{"compound": "gas-phase dissociative electron attachment e⁻ + Hf(tBu)(OMe)3 → Hf(tBu)(OMe)2 + OCH3⁻", "method": "B2GP-PLYP-D3(BJ)//ωB97X-D3(BJ)", "remark": "not checked against measurements", "thermochemical threshold energy at 0 K [eV]": 3.97}
{"compound": "bulk SnO2 (P42/mnm) in which F substitutes for 2.08 mol% of the O (dopant density 1.1×10²¹ cm⁻³)", "system": "without spin-orbit coupling, periodic arrangement of neutral dopant atoms, undoped bulk r2SCAN cell dimensions", "method": "LAK on r²SCAN geometries", "remark": "not checked against measurements", "Fermi level above the conduction band edge (undoped host with as many electrons in jellium) [eV]": 1.253}
{"compound": "SiHCl3_ads → SiHCl2_ads + Cl_ads on silicon-terminated tetragonal WSi2(112)", "method": "harmonic transition-state theory on r²SCAN+rVV10//rev-vdW-DF2", "remark": "the same calculation in rev-vdW-DF2 missed its lab check on barriers", "log10 of the forward rate constant in s⁻¹ (200 °C)": 5.4, "log10 of the forward rate constant in s⁻¹ (300 °C)": 6.6, "log10 of the forward rate constant in s⁻¹ (400 °C)": 7.4, "log10 of the backward rate constant in s⁻¹ (300 °C, per site at unit coverages)": -6.5, "log10 of the reaction probability per collision from the gas (300 °C)": -6.1}
{"compound": "one Sn atom on free-standing monolayer 1H-WSe2 with two neighbouring Se vacancies in the upper face", "method": "HSE06+rVV10 on r²SCAN+rVV10 geometries", "remark": "the same calculation in r2SCAN+rVV10 missed its lab check", "binding energy (at its deepest site, against the free atom, positive if bound) [eV]": 3.59, "energy relative to the free atom (at the transition state for passing through) [eV]": 1.75, "energy relative to an adatom on the pristine sheet (at its deepest site) [eV]": -2.60, "energy relative to an adatom on the pristine sheet (at the transition state for passing through) [eV]": 2.73}
{"compound": "Σ3 (110)/(114)[1-10] asymmetric tilt grain boundary in rock-salt TaC", "method": "LAK + Landauer transport", "remark": "the same calculation in r2SCAN missed its lab check on pure metals' clean boundaries", "specific resistance [fΩ m²]": 1.64, "mean electron reflection probability (incident from the (110) grain) [%]": 64.1, "mean electron reflection probability (incident from the (114) grain) [%]": 62.7, "Landauer conductance per area [×10¹⁵ S/m²]": 0.3876}
{"compound": "gaseous SiF3O", "system": "name: trifluorosiloxy radical", "method": "ωB97M-V//ωB97X-D3(BJ)", "adiabatic ionization energy [eV]": 12.63}
{"compound": "perovskite phase of PbSnO3", "system": "relaxed to zero stress, R3c symmetry, referred to the pseudocubic cell with a ≤ b ≤ c", "method": "LDA", "remark": "not checked against measurements", "mean bond angle at the anions that join octahedra [degrees]": 159.6, "largest deviation of a cell angle from 90° [degrees]": 0.2}
{"compound": "splitting of chemisorbed CH3NH2 into adsorbed CH2NH2 and a hydrogen adatom on Si-terminated CoSi2(111)", "method": "rev-vdW-DF2", "remark": "not checked against measurements", "reaction energy (each species adsorbed separately) [eV]": 0.56}
{"compound": "gallium dangling bond back-bonded to three nitrogen atoms near the interface of Si3N4 on polar Al0.25Ga0.75N faces", "system": "0.6 Å into the Al0.25Ga0.75N from interface 1, the metal face, (0001), of Al0.25Ga0.75N against Si3N4, total charge 0, reaction: Ga-H + HF → Ga-F + H2", "method": "r2SCAN", "remark": "one path at one site in one model; the bonds that change differ from those named; not checked against measurements", "energy of the final state relative to the neutral passivated site alone and HF in the gas [eV]": -0.65, "reaction energy from separated reactants to separated products [eV]": -1.47}
{"compound": "surface reaction CCHCHCHC* + O* ⟶ CCHCHCC* + OH* on the Ru(10-15) slab", "method": "optB88-vdW//rev-vdW-DF2", "remark": "the same calculation in rev-vdW-DF2 missed its lab check", "activation barrier from the separately adsorbed reactants [eV]": 1.87}
{"compound": "normal Si-Si bond with added fluorine near the Si(001)/SiO2 interface in model 3", "system": "1.6 Å deep in Si, measured from interface 1", "method": "HSE06", "remark": "one site in one model; the passivant doesn't stay bonded at the defect; the defect moves or rebonds away from this site; not checked against measurements", "binding energy (positive if bound) relative to a free F atom (charge +1 before and after) [eV]": 5.47, "binding energy (positive if bound) relative to a free F atom (charge 0 before and after) [eV]": 4.28, "binding energy (positive if bound) relative to a free F atom (Fermi level at the VBM of Si) [eV]": 4.47, "binding energy (positive if bound) relative to a free F atom (Fermi level at mid-gap of Si) [eV]": 4.28, "binding energy (positive if bound) relative to a free F atom (Fermi level at the CBM of Si) [eV]": 4.34}
{"compound": "gas-phase reaction H2O + SiH(NH2)3 → H2 + Si(OH)(NH2)3", "system": "second reactant: a molecular model of a hydride on nitride; surface modeled: silicon nitride", "method": "ωB97M-V//ωB97X-D3(BJ)", "remark": "not checked against measurements", "reaction enthalpy at 298 K [kJ/mol]": -108.7, "Gibbs energy of reaction at 100 °C and 1 bar [kJ/mol]": -98.1, "Gibbs energy of reaction at 200 °C and 1 bar [kJ/mol]": -95.8, "Gibbs energy of reaction at 300 °C and 1 bar [kJ/mol]": -93.7, "Gibbs energy of reaction at 400 °C and 1 bar [kJ/mol]": -92.0}
{"compound": "hydroxylated α-Al2O3 (0001) facet with bridge-bonded OH at a surface concentration of 15.3/nm²", "system": "O atom (in C2H6AlO; bonded to H and Al; accepting an H bond from O) of the adsorbed product of the step O-AlEt2* + H2O → O-AlEt(OH)* + C2H6 (earlier: AlEt3 monomer binds at O-H and loses Et as C2H6), surface coverage 0.73 nm⁻²", "method": "r²SCAN ΔSCF on r²SCAN+rVV10 geometries", "remark": "not checked against measurements; the product may have lower forms", "core-level O 1s binding-energy shift (relative to O bonded to 2 H in gaseous H2O) [eV]": -4.01, "initial-state part of the O 1s shift (relative to O bonded to 2 H in gaseous H2O) [eV]": -1.78, "final-state (screening) part of the O 1s shift (relative to O bonded to 2 H in gaseous H2O) [eV]": -2.23}
{"compound": "aqueous ligand substitution [In(H2O)6]³⁺ + C6H15NO3 → [In(C6H15NO3)(H2O)3]³⁺ + 3 H2O", "system": "ligand, in any protonation state: triethanolamine", "method": "LC-ωPBE-D3(BJ)/SMD//B3LYP-D4 with no outer waters", "remark": "the same calculation in ωB97M-V/SMD missed its lab check; the method's mean absolute error on like measurements is 8.8 log units", "log10 of the binding constant at 25 °C": 14.9}
{"compound": "amorphous InGaZnO4 of low density (5.53 g/cm³)", "system": "Ga atom (bonded to 4 O; 2.08 Å from the defect) at an O vacancy (charge +2; the missing O was bonded to 1 In, 2 Ga and 1 Zn; nearest metals Ga at 2.1 Å, Ga at 2.2 Å, In at 2.5 Å, Zn at 2.8 Å and Ga at 3.7 Å)", "method": "LAK on r²SCAN geometries", "remark": "such values missed their lab check; a learned potential made the glass", "quadrupole coupling C_Q of ⁷¹Ga [MHz]": 24.7}
{"compound": "gas-phase dissociative electron attachment e⁻ + Zr(OMe)2 → Zr(OMe)⁻ + OCH3", "method": "CCSD(T)//ωB97X-D3(BJ)", "remark": "not checked against measurements; a ground state's spin is unsure", "thermochemical threshold energy at 0 K [eV]": 4.59}
{"compound": "monoclinic Ga2O3", "system": "C replacing O, charge +3, spin 1/2, on the O site with 3 Ga at a mean 1.91 Å, about C1 symmetry, nucleus: C with 2 O at 1.37 to 1.40 Å and 1 Ga at 2.01 Å, part of the defect and with the most spin", "method": "DD-PBE0 on HSE06 geometries", "remark": "this charge is never the stable one", "isotropic ¹³C hyperfine coupling a [MHz]": 127, "axial ¹³C hyperfine coupling b (A∥ = a + 2b) [MHz]": 69.6, "net spin on the atom (in its Voronoi cell) [electrons]": 0.652}
{"compound": "reaction RhO(MeCp)* → RhO* + (MeCp)* on Rh(211)", "method": "optB88-vdW//rev-vdW-DF2", "remark": "the same calculation in rev-vdW-DF2 missed its lab check", "activation barrier from the adsorbed reactant [eV]": 0.91}
{"compound": "Si", "space_group": "Fd-3m, cubic", "system": "In substituting for Si at an undissociated screw dislocation, Burgers vector 1/2⟨110⟩, line along ⟨110⟩, core structure: glide set, reconstructed with a double period, one defect per 15.4 Å of line", "method": "r2SCAN", "distance from In to its nearest atom (in the bulk, charge -1) [Å]": 2.51, "Löwdin charge of In (in the bulk, charge -1) [e]": -0.07}
{"compound": "ScPdGa", "space_group": "Pnma", "system": "r2SCAN structure, axes b < a < c", "method": "PBEsol", "product ρλ of resistivity and mean free path (constant mean free path, along a) [×10⁻¹⁶ Ω m²]": 9.31, "product ρλ of resistivity and mean free path (constant mean free path, along b) [×10⁻¹⁶ Ω m²]": 13.4, "product ρλ of resistivity and mean free path (constant mean free path, along c) [×10⁻¹⁶ Ω m²]": 21.2, "product ρλ of resistivity and mean free path (constant mean free path, from the conductivity's mean over directions) [×10⁻¹⁶ Ω m²]": 13.1}
{"compound": "dissociation of SiCl3OC(CH3)(CHC(CH3)(O))* into SiCl2OC(CH3)(CHC(CH3)(O))* and Cl* on Si-terminated PtSi(011) (lattice parameters b < a < c)", "method": "harmonic transition-state theory on rev-vdW-DF2", "remark": "this method missed its lab check on barriers", "log10 of the backward rate constant in s⁻¹ (300 °C, per site at unit coverages)": -6.2, "log10 of the reaction probability per collision from the gas (300 °C)": 0.0}
{"compound": "ScAg2", "space_group": "I4/mmm", "system": "r2SCAN structure", "method": "r²SCAN+SOC + Boltzmann transport with a constant mean free path", "remark": "the same calculation in r2SCAN missed its lab check; the mean Hall coefficient's sign depends on the scattering that is assumed", "ordinary weak-field Hall coefficient at 295 K (negative if electron-like) (field along a) [×10⁻¹⁰ m³/C]": -1.56, "ordinary weak-field Hall coefficient at 295 K (negative if electron-like) (field along c) [×10⁻¹⁰ m³/C]": 3.21, "ordinary weak-field Hall coefficient at 295 K (negative if electron-like) (averaged over directions) [×10⁻¹⁰ m³/C]": 0.031}
{"compound": "bare Mo(110) surface", "system": "surface Mo atom (bonded to H and 10 Mo, and to C and Si of the adsorbate; 0.1 Å above the adsorbate-free surface's top heavy atom; one of 2 alike) beside reacted SiMe3Cl (split into C3H9Si (on Mo) and Cl (on Mo)), surface coverage 0.89 nm⁻²", "method": "r²SCAN+rVV10", "remark": "other products may be lower", "bond length Mo-H [Å]": 2.12, "shortest bond length Mo-Mo [Å]": 2.69, "longest bond length Mo-Mo [Å]": 3.17, "bond length Mo-C (to the adsorbate) [Å]": 2.63, "bond length Mo-Si (to the adsorbate) [Å]": 2.73}
{"compound": "polar Pca2₁ phase of HfO2 with 12.5 cat.% Al and F on 6.25% of anion sites", "system": "cell relaxed to zero stress, single Hf28Al4O60F4 SQS, lowest-energy polarization inversion path found with no imposed uniformity, 32 f.u.", "method": "HSE06 on r²SCAN+rVV10 geometries", "remark": "a more distorted form of the stress-free polar phase is lower", "computed band gap (at the transition state) [eV]": 6.13}
{"compound": "monoclinic HfO2", "space_group": "P21/c, monoclinic", "system": "defect pair of F at an interstitial site and H at an interstitial site, M_tot = 1 μ_B at q = -1, M_tot = 0 μ_B at q = -2, metastable state at q = -2", "method": "DD-r²SCAN", "remark": "one charge is never the lowest (negative U); the pair isn't bound at some charges; the host also self-traps holes; such values missed their lab check", "vertical emission energy if radiative (hole capture at charge -2) [eV]": 5.55}
{"compound": "alpha-quartz SiO2", "system": "defect pair of As replacing Si and an O vacancy, charge 0, spin 1/2, about C1 symmetry, nucleus: As with 3 O at 1.77 to 1.78 Å, part of the defect, 2.93 Å from the atom with the most spin", "method": "r²SCAN on HSE06 geometries", "remark": "the isotropic part lacks core polarization; in a test radical the isotropic part was over 25% off the all-electron value", "isotropic ⁷⁵As hyperfine coupling a [MHz]": 1687, "axial ⁷⁵As hyperfine coupling b (A∥ = a + 2b) [MHz]": 43.7}
{"compound": "single Ti adatom on suspended graphene containing a divacancy with its 4 edge atoms alternately replaced by N and O", "method": "RPBE on r²SCAN+rVV10 geometries", "remark": "the same calculation in r2SCAN+rVV10 missed its lab check", "binding energy (at its deepest site, against the free atom, positive if bound) [eV]": 4.20, "energy relative to the free atom (at the transition state for passing through) [eV]": -3.67, "energy relative to an adatom on the pristine sheet (at its deepest site) [eV]": -3.07, "energy relative to an adatom on the pristine sheet (at the transition state for passing through) [eV]": -2.54}
{"compound": "Ir(211) slab with an AlF adsorbate layer", "system": "supercell area of 1.09 nm²", "method": "rev-vdW-DF2", "remark": "lies above a mixture of thinner and denser layers in rev-vdW-DF2", "work function (3.7 per nm²) [eV]": 5.73, "mean Bader charge per adsorbate (3.7 per nm²) [e]": 1.26, "work function (7.3 per nm²) [eV]": 6.00, "mean Bader charge per adsorbate (7.3 per nm²) [e]": 1.31, "work function (9.1 per nm²) [eV]": 5.13, "mean Bader charge per adsorbate (9.1 per nm²) [e]": 1.26}
{"compound": "tetragonal (P42/nmc) ZrO2 with Si on 6.25% of the cation sites", "system": "clamped to the polar phase's (001) plane at -1% biaxial strain, in its own lowest orientation, one quasi-random Zr30Si2O64 cell", "method": "r²SCAN+rVV10", "remark": "not checked against measurements; the tetragonal cell is distorted, and is tetragonal only on average", "computed band gap (counting any defect levels) [eV]": 4.67}
{"compound": "gaseous CFCOH", "system": "at 10 Pa with 100 Pa N2 as the bath gas", "method": "unimolecular rate theory on ωB97M-V//PBE0-D3(BJ)", "remark": "this method missed its lab check on main-group rates; faster routes may be missing", "log10 of an upper bound on the total one-step unimolecular decomposition rate in s⁻¹ (100 °C)": -24.0, "log10 of an upper bound on the total one-step unimolecular decomposition rate in s⁻¹ (200 °C)": -16.2, "log10 of an upper bound on the total one-step unimolecular decomposition rate in s⁻¹ (300 °C)": -11.3, "log10 of an upper bound on the total one-step unimolecular decomposition rate in s⁻¹ (400 °C)": -7.8, "temperature at which an upper bound on the total one-step unimolecular decomposition rate reaches 0.01 s⁻¹ [°C]": 695}
{"compound": "gas-phase elimination of atomic bromine from RuOBr3⁺ yielding RuOBr2⁺", "method": "ωB97M-V//ωB97X-D3(BJ)", "remark": "not checked against measurements", "dissociation energy at 0 K [eV]": 1.74}
{"compound": "NO overlayer on CoAl(110) with both Al and Co exposed", "system": "supercell area of 0.91 nm²", "method": "rev-vdW-DF2", "work function (1.1 per nm²) [eV]": 5.26, "mean Bader charge per adsorbate (1.1 per nm²) [e]": -0.70, "work function (4.4 per nm²) [eV]": 5.74, "mean Bader charge per adsorbate (4.4 per nm²) [e]": -0.65, "work function (6.6 per nm²) [eV]": 5.34, "mean Bader charge per adsorbate (6.6 per nm²) [e]": -0.88}